Simulation summary

compound  space group  system  theory  remark  result
Mg5Sb  Cmmm, orthorhombic  tin dopant on a magnesium site (site 2 of 3), substituted fraction x = 1/30  MACE-MPA-0 (machine-learned potential)  -  substitutional energy -0.2 eV
Au5InGe  P4/mmm  Si substituting for In, 1 in 4  PET-OMat-S (machine-learned potential)  -  substitutional energy 0.8 eV
(001) Pd2Ag5 surface  C2/c, monoclinic  11.0 Å slab  DFT (r2SCAN)  -  surface formation energy 1.3 J/m2
(001) Sc2Mo2C3 surface  C2/m, monoclinic  10.3 Å slab  PET-OMat-S (machine-learned potential)  -  surface formation energy 1.7 J/m2
Zr2TaSnSe8  Pm, monoclinic  two-dimensional crystal, 1-layer-thick film  MGGAC  -  density of electronic states g(E) within roughly 0.2 eV on either side of the Fermi level 0.261 states/eV per atom
Zr3TaSi2  Fmm2  neutral Ta vacancy, 36-atom cell  HSE12  -  density of electronic states g(E) within roughly 0.4 eV on either side of the Fermi level 0.367 states/eV per atom
KMg4Sb3  P4/mmm, tetragonal  neutral vacancy on the potassium sublattice, 32-atom supercell, elemental reference states  PET-OMat-S (machine-learned potential)  -  formation enthalpy 1.8 eV
Cd6HgS3Te4  R3m, rhombohedral  neutral antisite sulfur on the tellurium sublattice (site 3 of 4), 42-atom supercell, elemental reference states  DFT (LDA)  doubtful: it includes the strain energy of another functional's geometry  formation enthalpy -0.5 eV